With r²SCAN, we obtain for TiNi2Pt [P4/mmm] a density of states within about 0.2 eV of the Fermi level of 0.289 states/eV per atom, a mean Fermi velocity of 2.618 10⁵ m/s, a shear modulus (Hill average) of 115.3 GPa, a Young's modulus (Hill average) of 295.8 GPa, an elastic constant C11 of 347.6 GPa and an elastic constant C12 of 175.7 GPa.
Calculations on Ga2SeTe2 [No. 160] with BEEF-vdW (remark: doubtful: it includes the strain energy of another functional's geometry) yield an energy of formation of -0.2 eV/atom.
Calculations on Hf4ZrSSe9 [No. 156] with r²SCAN+D3(BJ) yield a mean electron mass of 0.67 m_e.
Calculations on Sc4PdNi3 [No. 166] (-2% isotropic strain within the (0001) plane) with MACE-MPA-0 (machine-learned potential) yield an energy relative to the unstrained cell of 6.651 meV/atom and a mean in-plane stress, positive in tension of -3.258 GPa.